Ag5In (No. 12) by WC → density of states within about 0.2 eV of the Fermi energy 0.300 states/eV per atom
MoSi2 (No. 63) by r²SCAN-L → density of states within about 0.2 eV of the Fermi energy 0.385 states/eV per atom
AuCd (Pnma) by r2SCAN → density of states within about 0.2 eV of the Fermi energy 0.269 states/eV per atom
MgLuAu2Zn2 (P-3m1), on the lattice of MgLaAu2Zn2 by HSE12 → density of states within about 0.2 eV of the Fermi energy 0.340 states/eV per atom
NbMo3CN (No. 44) by rev-vdW-DF2 → density of states within about 0.2 eV of the Fermi energy 0.415 states/eV per atom
Sr2RhAg (No. 123) by MS2 (remark: doubtful) → density of states within about 0.2 eV of the Fermi energy 0.292 states/eV per atom
SrIr3B2 (No. 191) by LDA (VWN) → density of states within about 0.2 eV of the Fermi energy 0.175 states/eV per atom
HfTe (No. 187), at p = 8 GPa by PBEsol → density of states within about 0.2 eV of the Fermi energy 0.108 states/eV per atom
In4NPAs2 (No. 156), +3% (10-10) biaxial strain by r²SCAN+SOC → density of states within about 0.2 eV of the Fermi energy 0.089 states/eV per atom, energy relative to the unstrained structure 15.85 meV/atom, mean in-plane stress σ∥ (positive = tensile) 3.405 GPa
InAsSnS (R3m) by PBEsol → density of states within about 0.2 eV of the Fermi energy 0.129 states/eV per atom
NiCu4 (I4/m), +2.4% biaxial strain in the (001) plane, other dimensions held by r2SCAN → density of states within about 0.2 eV of the Fermi energy 0.427 states/eV per atom, energy relative to the unstrained structure 14.01 meV/atom, mean in-plane stress σ∥ (positive = tensile) 7.799 GPa
IrO3 (P6322) by SCAN → density of states within about 0.2 eV of the Fermi energy 0.619 states/eV per atom
TiTa2Si2 (P4/mbm) by r²SCAN-L → density of states within about 0.2 eV of the Fermi energy 0.269 states/eV per atom
TiNbCN (P4mm) by SOGGA → density of states within about 0.2 eV of the Fermi energy 0.379 states/eV per atom
Mo6Sn2O (Fm-3m) by PBEsol+U → density of states within about 0.2 eV of the Fermi energy 0.641 states/eV per atom
Ta7Mo (No. 123) by r2SCAN → density of states within about 0.2 eV of the Fermi energy 1.174 states/eV per atom